Calculated properties

## bare amorphous HfO₂ surface, reaction Ru(dmbd)(CO)3 → RuC9H10O3* (in which its C bonds to the surface's O; Ru(dmbd)(CO)3 = tricarbonyl(2,3-dimethylbutadiene)ruthenium), 1.19 nm² slab cell, gas phase at 10 Pa
transition-state theory on optB88-vdW//r2SCAN+rVV10 results
remark: r2SCAN+rVV10 missed its lab check on sticking probabilities; one patch of a glass that a learned potential made
Arrhenius activation energy referenced to the adsorbed state at 250 °C: 0.56 eV
lg(k/s⁻¹) for the reaction starting from the adsorbed state, 250 °C: 6.3
decadic logarithm of the reverse reaction rate constant, k in s⁻¹, at 250 °C: 7.5
log₁₀ of the forward reaction rate per surface site (s⁻¹) at 250 °C, back reaction ignored: 3.2

## TiN (100), bare, reaction Ru(tmm)(CO)3 → Ru(tmm)(CO)2* + CO* (Ru(tmm)(CO)3 = tricarbonyl(trimethylenemethane)ruthenium) at a full inhibitor layer of butylsilane (bound by SiH3(nBu) → SiC4H11* + ½ H2; 5.6 per nm²), 1.78 nm² slab cell, gas phase at 10 Pa
transition-state theory on rev-vdW-DF2//r2SCAN+rVV10 results
remark: not checked against measurements; from a constrained structure, not a true saddle; its electronic state is in doubt; with estimated vibrations
Arrhenius activation energy referenced to the adsorbed state at 250 °C: 5.78 eV
lg(k/s⁻¹) for the reaction starting from the adsorbed state, 250 °C: -44.4

## low-cristobalite SiO₂(101) carrying 4.9 single (non-geminal) silanols per nm², reaction O-H* + MoCl5 → O-MoCl4* + HCl at a full inhibitor layer of (dimethylamino)trimethylsilane (bound by SiMe3(NMe2) + H* → SiC3H9* + C2H7N; 2.5 per nm²), 1.63 nm² slab cell, gas phase at 10 Pa
transition-state theory on HSE06-D3(BJ)//r2SCAN+rVV10 results
remark: not checked against measurements; with estimated vibrations
Arrhenius activation energy referenced to the adsorbed state at 400 °C: 1.80 eV
lg(k/s⁻¹) for the reaction starting from the adsorbed state, 400 °C: -2.8
decadic logarithm of the reverse reaction rate constant, k in s⁻¹, at 400 °C: 8.3
log10 of the reaction probability per surface collision at 400 °C: -15.9

## clean W(110) surface, reaction SiH2(NEt2)2 → SiH2(NEt2)* + NEt2* (SiH2(NEt2)2 = bis(diethylamino)silane) at a full inhibitor layer of butanethiol (bound by BuSH → C4H9S* + ½ H2; 6.1 per nm²), 1.48 nm² slab cell, gas phase at 10 Pa
transition-state theory on r2SCAN+rVV10 results
remark: not checked against measurements; from a constrained structure, not a true saddle; the inhibitors move aside, over an unknown barrier; with estimated vibrations
Arrhenius activation energy referenced to the adsorbed state at 250 °C: 8.46 eV
lg(A/s⁻¹) for the forward reaction of the adsorbed reactant, T = 250 °C: 12.2
lg(k/s⁻¹) for the reaction starting from the adsorbed state, 250 °C: -69.2
log10 of the reaction probability per surface collision at 250 °C: -84.7